Formula; Symmetry; Case; Functional; Remark; Result
V6IrAu; Pm-3; -; LDA+SOC; -; density of states within about 0.2 eV of the Fermi energy 1.133 states/eV per atom
Ta4Pd5Pt; Cmmm; -; r2SCAN; -; density of states within about 0.2 eV of the Fermi energy 0.632 states/eV per atom
Y2In2S; R-3m; -; PBEsol+SOC; -; density of states within about 0.2 eV of the Fermi energy 0.612 states/eV per atom
MoSbBi; I4/mmm; pressurized to 4 GPa; LDA; doubtful; density of states within about 0.2 eV of the Fermi energy 0.573 states/eV per atom
LaScGa2; P4/mmm; -; PBEsol; -; "density of states within about 0.2 eV of the Fermi energy 0.596 states/eV per atom; ⟨vF⟩ 3.734 10⁵ m/s; arithmetic mean of the Voigt and Reuss shear moduli 35.58 GPa; VRH Young's modulus 91.37 GPa; stiffness matrix element C11 87.27 GPa; stiffness matrix element C12 64.61 GPa"
AuSnIn2; Pm; -; r2SCAN+SOC; -; "density of states within about 0.2 eV of the Fermi energy 0.374 states/eV per atom; ⟨vF⟩ 9.150 10⁵ m/s"
CaAuSi; P4/nmm; cell parameters taken from CaRhSi; r2SCAN; -; "density of states within about 0.2 eV of the Fermi energy 0.477 states/eV per atom; Drude plasma energy ħω_p averaged over directions 3.488 eV; basal-plane Drude plasma energy ħω_p 3.942 eV; intraband plasma energy for polarisation parallel to the c axis 2.327 eV; directionally averaged resistivity–mean free path product 17.98 10⁻¹⁶ Ω m²; basal-plane ρλ 14.30 10⁻¹⁶ Ω m²"
V2MoTe6; C2/m; uniaxial strain ε = -0.75% along [010]; SOGGA; doubtful; density of states within about 0.2 eV of the Fermi energy 0.435 states/eV per atom
SrLa2Au; P4mm; -; r2SCAN; -; "density of states within about 0.2 eV of the Fermi energy 1.190 states/eV per atom; Drude plasma energy ħω_p averaged over directions 2.969 eV; basal-plane Drude plasma energy ħω_p 3.197 eV; intraband plasma energy for polarisation parallel to the c axis 2.451 eV; directionally averaged resistivity–mean free path product 18.71 10⁻¹⁶ Ω m²; basal-plane ρλ 16.49 10⁻¹⁶ Ω m²"
TaMoInC; P-3m1; -; WC; -; density of states within about 0.2 eV of the Fermi energy 0.534 states/eV per atom
AuZn5; P-62m; biaxially strained by -1% in the (0001) plane; PBEsol; -; "density of states within about 0.2 eV of the Fermi energy 0.202 states/eV per atom; strain-induced change in total energy 1.974 meV per atom; ⟨σ∥⟩ (tension positive) -1.889 GPa"
TaSe2; R-3m; biaxially strained by +3% in the (0001) plane; revTPSS; -; "density of states within about 0.2 eV of the Fermi energy 0.637 states/eV per atom; ⟨vF⟩ 4.368 10⁵ m/s"
IrSi2; P-62m; -; optB88-vdW; -; density of states within about 0.2 eV of the Fermi energy 0.540 states/eV per atom
Ga4Si; I4/m; -; PBEsol; -; "density of states within about 0.2 eV of the Fermi energy 0.392 states/eV per atom; Drude plasma energy ħω_p averaged over directions 12.19 eV; basal-plane Drude plasma energy ħω_p 12.54 eV; intraband plasma energy for polarisation parallel to the c axis 11.47 eV; directionally averaged resistivity–mean free path product 5.344 10⁻¹⁶ Ω m²; basal-plane ρλ 5.071 10⁻¹⁶ Ω m²"
ordered Ta1.5Nb2.5Au; Amm2; pressurized to 2 GPa; optB86b-vdW; -; density of states within about 0.2 eV of the Fermi energy 0.923 states/eV per atom
Ta2VMnCo2; C2/m; -; r2SCAN+rVV10; doubtful; "density of states within about 0.2 eV of the Fermi energy 0.875 states/eV per atom; spin polarization P close to the Fermi level -5.01 %; maximum site-projected spin moment 2.260 μB"